Task: estimate the HSE06 result for EuGd2Te4 [P2/m] (remark: without scattering by spins).
Answer: κ_lat (a axis, 300 K, HSE06 BTE) 2.59 W m-1 K-1, HSE06-BTE κl ∥ b at 300 K 3.00 W m-1 K-1, c-axis κl at T = 300 K obtained by solving the BTE at the HSE06 level 2.05 W m-1 K-1, κL,avg (300 K, isotopically pure, BTE, HSE06) 2.49 W m-1 K-1 and lattice thermal conductivity (LTC) along the highest-LTC direction, HSE06-BTE, 300 K 3.00 W m-1 K-1

Q: What does G₀W₀@r2SCAN, before the exciton give for N2NaNb [R-3m]?
A: The computed G₀W₀ quasiparticle gap (excitonic effects neglected) is 1.81 eV.